First-principles data

Hg₃Se₂Cl₂ (I2₁3), substitutional phosphorus on the selenium site (P_Se), 1 in 8
functional: DFT-PBEsol
substitutional energy: 1.59 eV

ScBiS2 (P1)
functional: DFT-HSE06
calculated maximum bandgap in the neighbourhood of the Fermi energy: 0.854 eV
calculated energy gap between occupied and unoccupied states: 0.854 eV